Computed values

[r2SCAN on r2SCAN+rVV10 geometries] bare W(110), surface W atom (bonded to H and 10 W; level with the adsorbate-free surface's top heavy atom; one of 2 alike) beside the adsorbed product of the step H2O → OH* + H* (H2O dissociates at a bond to H), coverage 0.88 per nm² (remark: the product may have lower forms): Bader charge of W (ground state) = 0.12 e, Bader charge of W (with the core hole, counting its charge) = -0.46 e, range of the initial-state W 4f7/2 shifts over the like atoms (highest less lowest) = 0.12 eV
[r2SCAN meta-GGA] 2H-WSe2 (P63/mmc), N on Se's site next to Ta on W's site, 2H polytype, at the measured lattice, charge 0, atom: W with 1 N at 2.00 Å and 5 Se at 2.53 to 2.56 Å, 2.0 Å from the defect: Bader charge of W (ground state) = 1.31 e, change in the Bader charge of W (from the perfect crystal) = 0.21 e